B1 magnesia, Hf substituting for Mg, defect charge of +2; r²SCAN (remark: such values missed their lab check, which had only other elements; the frozen core may make Mg's shifts 10 to 20% too large); initial-state chemical shift of the Mg 2p binding energy with respect to the defect-free host, averaged over 9 atoms located 3.1 Å from the center of the defect: 0.92 eV